{"compound": "fcc Al(100)/orthorhombic Ba5Sb4(001) contact, coincidence cell 2", "method": "r2SCAN+rVV10 with HSE06 band edges", "remark": "this method failed a lab check: a barrier's change between two metals on one substrate", "electron barrier [eV]": 0.675, "hole barrier [eV]": 0.0385}
{"compound": "hexagonal Co(0001)/corundum-type Mg4Nb2O9(0001) contact", "method": "r2SCAN+rVV10 with HSE06 band edges", "remark": "this method failed a lab check: a barrier's change between two metals on one substrate", "electron barrier [eV]": 2.42, "hole barrier [eV]": 2.83}
{"compound": "Er3Si5/GaSb(100) interface", "method": "r2SCAN with HSE06 band edges", "remark": "this method failed a lab check: a barrier's change between two contacts on one III–V crystal; this method failed a lab check: a barrier's change between two nitrides or other such compounds on Si or Ge; 4f levels left out", "electron barrier [eV]": 0.287, "hole barrier [eV]": 0.250}
{"compound": "monoclinic Ni3Sn4(001)/tetragonal InGaSb2(001) [zincblende (100)] contact", "method": "r2SCAN+rVV10 with HSE06 band edges", "remark": "this method failed a lab check: a barrier's change between two metals on one substrate", "electron barrier [eV]": 0.129, "hole barrier [eV]": -0.0161}
{"compound": "trigonal PtSe2(0001)/orthorhombic AlGaN2(110) [wurtzite (10-10)] contact", "method": "r2SCAN+rVV10 with HSE06 band edges", "remark": "this method failed a lab check: a barrier's change between two metals on one substrate", "electron barrier [eV]": 2.59, "hole barrier [eV]": 1.80}
{"compound": "orthorhombic FeAl6(001)/orthorhombic AgCu2PS4(010) contact", "method": "r2SCAN+rVV10 with HSE06 band edges", "remark": "this method failed a lab check: a barrier's change between two metals on one substrate", "electron barrier [eV]": 1.90, "hole barrier [eV]": 0.595}
{"compound": "fcc Au(100)/zircon-type ZrSiO4(110) contact", "method": "r2SCAN+rVV10 with HSE06 band edges", "remark": "this method failed a lab check: a barrier's change between two metals on one substrate", "electron barrier [eV]": 1.99, "hole barrier [eV]": 4.50}
{"compound": "C2/m NbSb2(10-1) on P-3m1 HfSe2(0001)", "method": "r2SCAN+rVV10 with HSE06 band edges", "remark": "this method failed a lab check: a barrier's change between two metals on one substrate", "electron barrier [eV]": 0.254, "hole barrier [eV]": 0.745}
{"compound": "cubic RhSi(110)/tetragonal SnO2(100) contact", "method": "r2SCAN+rVV10 with HSE06 band edges", "remark": "this method failed a lab check: a barrier's change between two metals on one substrate", "electron barrier [eV]": -0.368, "hole barrier [eV]": 3.22}
{"compound": "scheelite-structured CaWO4(001) with a Rh(001) overlayer", "method": "r2SCAN+rVV10 with HSE06 band edges", "electron barrier [eV]": 1.93}
{"compound": "Pb(111) on ZrO2(−111) (baddeleyite structure)", "method": "r2SCAN+rVV10 with HSE06 band edges", "electron barrier [eV]": 1.20}
{"compound": "Ag/AlGaSb2(110) interface", "method": "r2SCAN with HSE06 band edges", "remark": "this method failed a lab check: a barrier's change between two contacts on one III–V crystal; this method failed a lab check: a barrier's change between two nitrides or other such compounds on Si or Ge", "electron barrier [eV]": 0.530, "hole barrier [eV]": 0.318}
{"compound": "a-Al0.5P0.5O1.22N0.52/4H-SiC interface", "method": "r2SCAN with hybrid band edges", "remark": "a learned potential made the glass; this method failed a lab check: barrier for electrons", "electron barrier [eV]": 2.25}
{"compound": "cubic TiRu(110)/tetragonal SnO2(110) contact", "method": "r2SCAN+rVV10 with HSE06 band edges", "remark": "this method failed a lab check: a barrier's change between two metals on one substrate", "electron barrier [eV]": -0.501, "hole barrier [eV]": 3.35}
{"compound": "ZrC/Cd2SeTe(110) interface", "method": "r2SCAN with HSE06 band edges", "remark": "this method failed a lab check: a barrier's change between two contacts on one III–V crystal; this method failed a lab check: a barrier's change between two nitrides or other such compounds on Si or Ge", "electron barrier [eV]": -0.259, "hole barrier [eV]": 1.36}
{"compound": "a-BaZrO3/4H-SiC interface", "method": "r2SCAN with hybrid band edges", "remark": "a learned potential made the glass; this method failed a lab check: barrier for electrons", "electron barrier [eV]": 0.273}
{"compound": "orthorhombic W2C(111)/monoclinic ZrO2(111) contact", "method": "r2SCAN+rVV10 with HSE06 band edges", "remark": "this method failed a lab check: a barrier's change between two metals on one substrate", "electron barrier [eV]": 1.03, "hole barrier [eV]": 4.17}
{"compound": "Fm-3m TaN(100) on R-3m RbDyS2(10-14)", "method": "r2SCAN+rVV10 with HSE06 band edges", "remark": "this method failed a lab check: a barrier's change between two metals on one substrate; 4f levels left out", "electron barrier [eV]": 0.645, "hole barrier [eV]": 2.50}
{"compound": "cubic TiC(100)/cubic BaSnO3(100) contact", "method": "r2SCAN+rVV10 with HSE06 band edges", "remark": "this method failed a lab check: a barrier's change between two metals on one substrate", "electron barrier [eV]": -0.395, "hole barrier [eV]": 2.98}
{"compound": "rutile RuO2(110)/hexagonal AlN(10-10) contact", "method": "r2SCAN+rVV10 with HSE06 band edges", "remark": "this method failed a lab check: a barrier's change between two metals on one substrate", "electron barrier [eV]": 3.74, "hole barrier [eV]": 1.90}
{"compound": "cubic LaPt2(110)/rhombohedral KHoS2(10-14) contact", "method": "r2SCAN+rVV10 with HSE06 band edges", "remark": "this method failed a lab check: a barrier's change between two metals on one substrate; 4f levels left out", "electron barrier [eV]": 0.792, "hole barrier [eV]": 2.39}
{"compound": "scheelite-structured CaWO4(001) with a TiN(001) overlayer", "method": "r2SCAN+rVV10 with HSE06 band edges", "electron barrier [eV]": 0.644}
{"compound": "Zr/SiGe(110) interface", "method": "r2SCAN with HSE06 band edges", "electron barrier [eV]": 0.667, "hole barrier [eV]": 0.367}
{"compound": "Mo(110)/1L PtTe2 junction", "method": "r2SCAN+rVV10 with HSE06 band edges", "remark": "this method failed a lab check: a barrier's change between two contacts, against spectra", "electron barrier [eV]": 1.01, "hole barrier [eV]": -0.362}
{"compound": "Cd/BeTe(001) interface", "method": "r2SCAN with HSE06 band edges", "remark": "this method failed a lab check: a barrier's change between two contacts on one III–V crystal; this method failed a lab check: a barrier's change between two nitrides or other such compounds on Si or Ge", "electron barrier [eV]": 1.95, "hole barrier [eV]": 0.460}
{"compound": "monoclinic TaSb2(001)/cubic In2O3(110) contact", "method": "r2SCAN+rVV10 with HSE06 band edges", "remark": "this method failed a lab check: a barrier's change between two metals on one substrate", "electron barrier [eV]": -0.561, "hole barrier [eV]": 3.16}
{"compound": "monolayer ZrSe2 on W(111)", "method": "r2SCAN+rVV10 with HSE06 band edges", "remark": "the sheet didn't stay whole; this method failed a lab check: a barrier's change between two contacts, against spectra", "electron barrier [eV]": 0.354, "hole barrier [eV]": 0.689}
{"compound": "hexagonal Tm(0001)/hexagonal AlN(0001)B contact, coincidence cell 2", "method": "r2SCAN+rVV10 with HSE06 band edges", "remark": "this method failed a lab check: a barrier's change between two metals on one substrate; 4f levels left out", "electron barrier [eV]": 1.85, "hole barrier [eV]": 3.79}
{"compound": "I4/mmm ZrAl3(101) on F-43m BeS(110)", "method": "r2SCAN+rVV10 with HSE06 band edges", "remark": "this method failed a lab check: a barrier's change between two metals on one substrate", "electron barrier [eV]": 1.49, "hole barrier [eV]": 2.59}
{"compound": "monolayer Sb2Te3 on TiN(100)", "method": "r2SCAN+rVV10 with HSE06 band edges", "remark": "this method failed a lab check: a barrier's change between two contacts, against spectra", "electron barrier [eV]": -0.445, "hole barrier [eV]": 1.18}
{"compound": "Pd/InP(110) interface", "lab value": "Pd on InP: Schottky barrier for electrons 0.41 eV (300 K, n-type; average where reported values spread), Schottky barrier for holes 0.895 eV (p-type, C-V)", "method": "r2SCAN with HSE06 band edges", "remark": "this method failed a lab check: a barrier's change between two contacts on one III–V crystal; this method failed a lab check: a barrier's change between two nitrides or other such compounds on Si or Ge", "electron barrier [eV]": 0.398, "hole barrier [eV]": 0.938}
{"compound": "Fm-3m Co2MnSi(110) on Fm-3m CaS(100)", "method": "r2SCAN+rVV10 with HSE06 band edges", "remark": "this method failed a lab check: a barrier's change between two metals on one substrate", "electron barrier [eV]": 0.583, "hole barrier [eV]": 2.81}